Simulation summary

DFT-r2SCAN run on glassy InGaZnO₄, Zn atom (bonded to 5 O; 3.80 Å from the defect) at an O vacancy holding one H (charge -1; as H on metal; the missing O was bonded to 1 In and 3 Ga; nearest metals Ga at 2.0 Å, Ga at 2.2 Å, Ga at 2.5 Å, In at 2.5 Å and In at 2.9 Å) (remark: such values missed their lab check; a learned potential made the glass; metals trap two of the electrons, and in HSE06 such forms are almost never as stable as charge +1) finished: electric quadrupole interaction constant C_Q(⁶⁷Zn) = 22.4 MHz, EFG tensor asymmetry = 0.87